Computed values

[PBEsol] Ba₂PtSi(010) (No. 38), 10.1 Å thick: electronic DOS in a window of about ±0.2 eV centered on the Fermi energy = 0.813 states/eV per atom
[PBEsol] MoPd2 (I4/mmm), In substituting for Pd, 1 in 18: substitutional energy = 0.03 eV
[BLYP] Al₂AsIn₂N₃ (No. 6): electronic DOS in a window of about ±0.4 eV centered on the Fermi energy = 0.110 states/eV per atom
[HSE06] S₄SnTi (No. 17), neutral Ti vacancy, 24-atom host supercell: calculated max. energy gap near E_F = 1.210 eV, calculated energy of the lowest unoccupied state relative to the highest occupied state = 1.210 eV
[HISS] Al₂C₂Ta₃Zr(112̄0) (No. 156), 7.8 Å thick (remark: doubtful: it includes the strain energy of another functional's geometry): γ_surf = 2.88 J/m²
[r2SCAN] Ir₂Ta(001) (No. 141), 12.0 Å thick: mean NN distance = 2.721 angstrom, film thickness t from the outermost nuclear positions = 9.857 angstrom, shortest interatomic distance = 2.705 angstrom
[PBEsol+D3] Ba₂MgO₇Si₂ (No. 113), Si-site Sn, substitution level 1/8: calculated max. energy gap near E_F = 3.764 eV, calculated energy of the lowest unoccupied state relative to the highest occupied state = 3.764 eV [experimental value: Ba2MgO7Si2 (phase not stated): band gap = 7.44 eV (approximate, host of Eu-doped phosphor, photoluminescence excitation)]
[r2SCAN] Al₈Cu₄Zr (No. 71), neutral Al vacancy (14-fold site), vs. pure elements, 26 atoms/cell: E_f = 0.70 eV
[PBEsol] CuInMg₂S₄(100) (No. 121), 11.2 Å thick: γ_surf = 1.14 J/m²
[r2SCAN] Ge₃Sb₂SeTe₅ (No. 8), neutral Ge vacancy (site 1 of 3), vs. pure elements, 33 atoms/cell (remark: doubtful: it includes the strain energy of another functional's geometry): E_f = 0.07 eV
[r2SCAN] Zn₃Zr₂ (No. 127), neutral Zn-on-Zr antisite, 30-atom host supercell: electronic DOS in a window of about ±0.4 eV centered on the Fermi energy = 0.537 states/eV per atom
[HSE06] Al₃Ga₂N₂P₃ (No. 1), neutral P vacancy (site 1 of 3), 30-atom host supercell: calculated max. energy gap near E_F = 0.313 eV, calculated energy of the lowest unoccupied state relative to the highest occupied state = 0.313 eV, total spin magnetic moment of the cell = 1 μ_B, highest spin magnetic moment among all atomic sites = 0.126 μ_B
[LDA] L12 MnPt3 (Pm-3m): electronic DOS in a window of about ±0.4 eV centered on the Fermi energy = 0.879 states/eV per atom, highest spin magnetic moment among all atomic sites = 3.657 μ_B [experimental value: ordered moment = 3.6 μB (for Mn)]
[HISS+SOC] LaRuSi₂(010) (No. 11), 6.1 Å thick: electronic DOS in a window of about ±0.2 eV centered on the Fermi energy = 0.259 states/eV per atom
[HISS] BiInS₂(010) (No. 12), 3.7 Å thick (remark: doubtful: this k-mesh is coarse for a metal): E_vac − E_VBM = 5.92 eV
[HSE06] C₃N₃Ti₄V₂ (No. 99), neutral Ti vacancy (site 2 of 4), 48-atom host supercell: electronic DOS in a window of about ±0.4 eV centered on the Fermi energy = 0.303 states/eV per atom
[r2SCAN] CsCuF₃(101) (No. 127), 10.0 Å thick: E_vac − E_VBM = 6.18 eV
[PBEsol] TaCrN (P31m), (10-10) surface, 8.7 Å film: electronic DOS in a window of about ±0.2 eV centered on the Fermi energy = 0.732 states/eV per atom, near-E_F spin polarization = -2.96 %, highest spin magnetic moment among all atomic sites = 0.873 μ_B
[r2SCAN] ordered Mg₀.₂₅Cd₀.₇₅Se₀.₇₅Te₀.₂₅(112̄0) (No. 156), 10.9 Å thick: γ_surf = 0.31 J/m²
[HSE06] CoNi₅(010) (No. 65), 10.4 Å thick (remark: doubtful: the run may have ended in a false, metastable or unconverged electronic or spin state): net magnetization = 0.99 Bohr magnetons per atom
[r2SCAN] As₃Y₂Zr(100) (No. 139), 8.0 Å thick: mean NN distance = 2.745 angstrom, film thickness t from the outermost nuclear positions = 6.299 angstrom, shortest interatomic distance = 2.647 angstrom
[mBEEF] Hf4RhAu (P4/mmm), neutral Hf-on-Rh antisite, 24-atom cell, from the pure elements (remark: doubtful: it includes the strain energy of another functional's geometry): E_f = 3.54 eV
[PBEsol] ordered Hf₀.₂₅Zr₀.₇₅Co (No. 47), neutral Hf vacancy, 32-atom host supercell: electronic DOS in a window of about ±0.4 eV centered on the Fermi energy = 0.934 states/eV per atom
[r2SCAN] Cu2ZnGeTe4 (I-42m), Rh substituting for Ge, 1 in 5: calculated max. energy gap near E_F = 0.229 eV, calculated energy of the lowest unoccupied state relative to the highest occupied state = 0.000 eV